Calculated properties

Q: What does PW6B95-D3(BJ)//ωB97X-D3(BJ) give for the gas-phase oxidative addition of Si₂H₆ to the acetylacetonate complex Rh(C₂H₄)₂(acac), yielding Rh(C₂H₄)₂(SiH₃)₂(acac) (acac: acetylacetonate) (remark: the same calculation in ωB97M-V missed its lab check on activation energies)?
A: The activation enthalpy at 298 K relative to the separated reactants on the singlet surface is 43.2 kJ mol⁻¹.

Q: What does r2SCAN give for O-site S in α-quartz GeO₂ in P3₁21 (μ_tot(q = +2) = 0 μB, μ_tot(q = +1) = 1 μB, q = +2 in a metastable atomic configuration) (remark: the same atoms are lower as another defect; such energies were too low in their lab check)?
A: The vertical emission energy for radiative electron capture at charge state +2 is 1.08 eV and the vertical photoionisation energy for hole release from charge state +2 is 3.14 eV.

Task: estimate the rev-vdW-DF2 result for adsorbed CH₃C(CH₂)CH₃ on Ni(111).
Answer: change in zero-point energy upon adsorption -0.03 eV, net QTAIM charge on the adsorbate -0.20 e, adsorption-induced work function shift Δφ for a surface area of 0.85 nm² per adsorbate -0.98 eV and largest harmonic frequency of the adsorbed species 2985 cm⁻¹

Task: estimate the HISS result for C replacing O, plus added H, near the interface of an amorphous Al₂O₃ layer on amorphous InGaZnO₄ (a-InGaZnO₄ side of interface 1, d = 1.2 Å) (remark: one site in one model; one charge is only metastable; the glass itself may hold the carrier; the passivant doesn't stay bonded at the defect; includes a wider rearrangement of the stack; the same calculation in HSE06 missed its lab check).
Answer: E(+3/+2) − E_V, with E_V of amorphous InGaZnO₄ 4.00 eV

Q: What does optB88-vdW//rev-vdW-DF2 give for the dissociation of adsorbed HCOOH into adsorbed HCOO and H on the Ir(111) surface precovered with 1.9 MeCp ligands per nm² (surface cell area 1.61 nm²) (remark: the same calculation in rev-vdW-DF2 missed its lab check on clean surfaces' barriers; any barrier to entering the layer is left out)?
A: The saddle-point energy with respect to the gaseous reactant is -0.52 eV.

Task: estimate the r2SCAN result for the Ga-B pair (Ga_Al–B_Al) in wurtzite AlN (charge +1, C1 symmetry, local vibrational mode: the 2nd highest of 2).
Answer: fraction of the mode's kinetic energy localized on the defect's B atom 0.58, fraction of the mode's kinetic energy on an N atom 1.53 Å from the defect's B (larger fraction of 2 such atoms) 0.12, kinetic energy distribution (KED) fraction for the more weakly contributing of 2 N atoms located 1.53 Å from the defect B 0.10, fraction of the mode's kinetic energy on one N atom 1.52 Å from the defect B atom 0.03 and angle between the c axis and the displacement of the defect B atom 32 degrees

Q: What does G₀W₀@r2SCAN + r2SCAN relaxation energies give for a Ru interstitial in cubic Sc₂O₃ (remark: a lower state may be missing; less sure for a partly filled d or f shell; an unsure finite-size correction; the host's gap may be too narrow; not converged with the cell's size; not checked against measurements)?
A: The E(+3/+2) - E_VBM is 1.62 eV.

Q: What does HSE06 ΔSCF on r2SCAN+rVV10 geometries give for a C atom (in a molecule with no bond to the surface; bonded to O and Co; one of 6 alike) of intact adsorbed dicobalt hexacarbonyl tert-butylacetylene on β-Si₃N₄(0001) surface with 6.0 NH₂ and 6.0 NH groups per nm² (adsorption density 0.67 nm⁻²) (remark: not checked against measurements; less sure, as electrons probably drifted into a level that the hole pulls down)?
A: The core-level C 1s binding-energy shift (relative to C bonded to O and Co in gaseous CCTBA, a mean over 6 such atoms) is -0.97 eV.